DFT results

Hg2CdZnS4 (space group I-42m, tetragonal) was studied in a search for surface states (r2SCAN), where its calculated in-gap extent of unoccupied surface states below the bulk CBM equals 0.00 eV, its calculated extension of filled surface states into the gap from the valence band edge equals 0.00 eV and its calculated combined extension of occupied and unoccupied surface states into the gap equals 0.00 eV.
Within r2SCAN+rVV10, stannite CuZn2GaSe4 (space group I-42m, tetragonal) is found to have an E_form of -0.69 eV atom⁻¹.
The (10-12) surface of ScCuPb (space group P63mc) was studied in r2SCAN, where its surface energy per unit area equals 1.16 J/m².
Within r2SCAN, V12CuB36 (space group P2/m, monoclinic) (NM calculation) is found to have a cell volume per atom of 7.8 Å^3/atom.
Within r2SCAN+rVV10, MoSb2O6 (space group Fmm2, orthorhombic) is found to have an E_form of -1.76 eV atom⁻¹.
the (210) SrGa2As2 surface (space group P2/m, monoclinic) was studied in r2SCAN (remark: on (210), C next to Ga, H to As and Ga), where its r²SCAN barrier height ΔE‡ for dissociating adsorbed CH4 equals 1.94 eV, its r2SCAN activation energy for CH4 dissociation from the gas phase equals 1.768 eV and its CH4 dissociation TS energy (r2SCAN) equals 1.77 eV.
CaCuIn4 (space group Cmcm, orthorhombic) was studied in r2SCAN, where its cell volume per atom equals 23.1 Å^3/atom.
Cu2SnSe2S (space group Cmc21, orthorhombic) was studied in HSE06, where its calculated electronic band gap equals 0.44 eV.
Within r2SCAN+rVV10, the (010) PdTe7Se32 surface (space group P1, triclinic) (remark: perhaps lowered by a distortion) is found to have a surface energy per unit area of 0.23 J/m².
AuCu3-type YIn3 (space group Pm-3m, cubic) was studied in LDA, where its E_form equals -0.52 eV atom⁻¹.
the (211) Hf4NiGa surface (space group P4/mcc, tetragonal) was studied in the study of adsorption in HSE06 (starting from r2SCAN's structures), where its ΔE_ads(CO) at the HSE06 level equals -3.745 eV.
Within r2SCAN, interstitial B in HfZr5N4 (space group C2/m) is found to have a binding energy of a single interstitial B atom of 1.79 eV, a V(host + one B atom) − V(host) of 5.4 Å3 and a ΔM_tot of the cell on adding one B atom of 0.00 μ_B.
Within r2SCAN, the (001) MnFe2Ge3 surface (space group Cmmm, orthorhombic) is found to have a r²SCAN adsorption energy of H of -0.83 eV, a r²SCAN adsorption energy of N of -0.11 eV and an E_ads(H) − E_ads(N) (r2SCAN) of -0.73 eV.
Within HSE06, as a correction to r2SCAN+rVV10, the (001) α-cobalt(II) metavanadate surface (space group C2/m, monoclinic) is found to have a HSE06 ionization potential of 7.01 eV and a HSE06 electron affinity of 4.01 eV.
the (100) La3Si2O surface (space group Cmmm, orthorhombic) was studied in r2SCAN+rVV10, where its surface energy per unit area equals 0.76 J/m².
Within r2SCAN, Ba24CrSn7O40 (space group I-4, tetragonal) is found to have a bulk modulus B of 45 GPa.